- Sc2InAlN4 [P3m1]: DFT (PBEsol) harmonic mean of the directional hole effective masses 0.614 m_e, Hill shear modulus 49.87 GPa, E_Hill 134.5 GPa, c11 240.9 GPa, c12 129.4 GPa
- CdTa2O6 [C2/m]: HSE06 hybrid DFT (remark: doubtful: it includes the strain energy of another functional's geometry) formation energy -2.57 eV per atom